First-principles data

Within r2SCAN, the Σ51 (117)[1-10] symmetric tilt grain boundary in fcc Cu (tension normal to the boundary at 0 K, lateral lattice fixed, 48-site bicrystal, minimum width 2.5 Å, boundary spacing 12 Å, 450 eV cutoff) (remark: not checked against measurements; usually a few % past an instability) is found to have an ideal tensile strength (the highest normal stress) of 17.5 GPa.
Within PBEsol, Sn (elemental tin) (space group #141) (β-Sn-type lattice, uniaxial tension in the [110] direction, transverse and shear stresses relaxed) (remark: the same calculation in r2SCAN missed its lab check) is found to have an ideal tensile strength (first peak of the true stress) of 4.02 GPa.